DFT results

At the DFT (PBEsol) level, a (001)-oriented surface of Ca<sub>2</sub>WO<sub>5</sub> (C2) (thickness t = 21.5 Å) shows an ionization potential of 5.3 eV.